DFT results

Compound, Space group, System, Method, Remark, Result
RuCp2 adsorbed on β-Si3N4(0001) with 6.0 Si-H and 6.0 NH per nm², -, "coverage 0.67 per nm², intact", r2SCAN+rVV10, -, "adsorption-induced deformation energy of the surface 0.02 eV; deformation energy of the adsorbate 0.01 eV; interaction term of the adsorption energy, with adsorbate and surface in their deformed geometries -0.64 eV; non-local van der Waals contribution to the adsorption energy -0.45 eV"
InAl3P4, P-43m, "Mo on In's site, an ordered alloy", DD-RSH-CAM, -, "nearest-neighbour distance d_NN of Mo (neighbour: P), charge +1 2.38 Å; off-center distance of the Mo dopant, charge state +1 0.02 Å; nearest-neighbour distance d_NN of Mo (neighbour: P), charge 0 2.42 Å; off-center distance of the Mo dopant, charge state 0 0.09 Å; nearest-neighbour distance d_NN of Mo (neighbour: P), charge -1 2.47 Å; off-center distance of the Mo dopant, charge state -1 0.01 Å"
HF2⁻ attack on cluster-modeled low-k organosilicate (Si(OH)3-CH3) in water with Si-C bond rupture, -, "1 further explicit water, etchant at 1 mol/L, associative path", B3LYP-D4/C-PCM, "this method missed its lab check; B3LYP-D4 and ωB97M-V disagree, so the saddle may be misplaced; with so few waters the barrier may be far off", rise in G at 25 °C evaluated between the same two points as the ωB97M-V barrier 180.7 kJ mol⁻¹
hydroxylated (101) face of α-cristobalite SiO2 with 4.9 OH nm⁻² present as single silanols, -, "band of the C-H stretch of CH2 bonded to C and N (the 2nd highest in wavenumber of 3 such; one mode per cell) at the reacting site after the step O-H* + SiMe3(NC4H8) → O-SiMe2(NC4H8)* + CH4, 1.6 nm² cell", r2SCAN+rVV10, not checked against measurements; the product may have lower forms, per-cell infrared absorption intensity for light polarized normal to the surface 0.2 km/mol
c-elemental silicon, -, "nearest-neighbor Na_i–Au_Si pair, charge -1, spin 1/2, about C1 symmetry, nucleus: Si with 3 Si at 2.32 to 2.40 Å, 1 Au at 2.46 Å and 1 Na at 2.76 Å, 3.85 Å from the atom with the most spin", DD-PBE0 on HSE06 geometries, -, net spin within the atom's Voronoi cell 0.070 electrons
zinc blende GaN with Sr on 8.33% of the cation sites and Hf on 8.33% of the cation sites, -, "stress-free, one quasi-random Ga40Sr4Hf4N48 cell", r2SCAN+rVV10, -, "effective coordination number of gallium 4.0; d_mean(Ga), bond length 1.958 Å; effective coordination number of hafnium 4.0; d_mean(Hf), bond length 2.055 Å; effective coordination number of strontium 3.9; d_mean(Sr), bond length 2.399 Å"
near-interfacial Zn_i defect in an a-HfO2/a-In3GaZn2O8 stack, -, "0.2 Å into the amorphous HfO2 from interface 2, bonded to 4 O at charge +2, Fermi level at the VBM of amorphous In3GaZn2O8, against hcp Zn", HISS, one site in one model; a hybrid's energy for a metal is a doubtful reference; not checked against measurements, "ΔE_f, charge state +2 -5.53 eV"
homogeneous gas reaction SiBr4 + SiF2 → SiBr3SiBrF2 (bond insertion), -, -, transition-state theory with Eckart tunneling on r2SCAN-D4//ωB97X-D3(BJ), the same calculation in ωB97M-V missed its lab check on rates; may be far slower at low pressure, common logarithm of the high-pressure limiting rate coefficient in cm³ molecule⁻¹ s⁻¹ at 100 °C -20.2; common logarithm of the high-pressure limiting rate coefficient in cm³ molecule⁻¹ s⁻¹ at 200 °C -19.0; common logarithm of the high-pressure limiting rate coefficient in cm³ molecule⁻¹ s⁻¹ at 300 °C -18.1; common logarithm of the high-pressure limiting rate coefficient in cm³ molecule⁻¹ s⁻¹ at 400 °C -17.5